## Li2SnS3 (space group C2/c)
DFT (r2SCAN) results
hole eff. mass (a direction): 0.75 mₑ
hole mass along the b-axis: 0.81 mₑ
hole effective mass m_h* normal to the (001) plane: 1.8 mₑ

## Ca4Bi2O (space group P21/m)
r²SCAN+rVV10 results
m*_h (20° off [101]): 0.16 mₑ
hole effective mass along [10−1]: 1.0 mₑ
hole mass along the b-axis: 1.5 mₑ

## KTlSb2O4 (space group C2)
DFT (r2SCAN) results
m* of holes at 14° from the c-axis: 1.1 mₑ
hole mass along the b-axis: 4.3 mₑ
effective hole mass along a direction tilted 14° from the normal to the b–c plane: 8.4 mₑ

## CdS6I2 (space group C2/m)
r²SCAN+rVV10 results
hole effective mass along the c axis: 1.4 mₑ
hole mass along the b-axis: 14 mₑ

## Na3Nd2TmTe6 (space group C2/m)
r²SCAN+rVV10 results
hole eff. mass (a direction): 0.42 mₑ
hole mass along the b-axis: 0.42 mₑ
hole effective mass m_h* normal to the (001) plane: 2.0 mₑ

## RbLi6NpO6 (space group R-3m)
DFT (r2SCAN) results
in-plane (ab) hole effective mass: 19 mₑ
hole effective mass along the c axis: 20 mₑ

## NaCa2Cl5 (space group Cmcm)
r²SCAN+rVV10 results
hole effective mass along the c axis: 0.64 mₑ
hole mass along the b-axis: 42 mₑ

## BaTcO4 (space group I41/a)
DFT (r2SCAN) results
in-plane (ab) hole effective mass: 4.2 mₑ